Pt<sub>2</sub>CuIn intermetallic (I4/mmm) by GGA-PBEsol (remark: without LO-TO splitting) → highest Γ-point phonon frequency 200 cm^-1
zinc blende CdTe, under 1 GPa pressure by LDA → computed direct gap E<sub>g</sub>,dir 0.707 eV; vs lab value: CdTe (F-43m) at ambient pressure: band gap 1.45 eV (bulk)
Lu<sub>3</sub>ScS<sub>3</sub>O<sub>4</sub> (Amm2) by r²SCAN → V/N 15.4 Å^3/atom
SrMgAsH (P3m1) by r²SCAN → ΔH<sub>f</sub> -0.95 eV per atom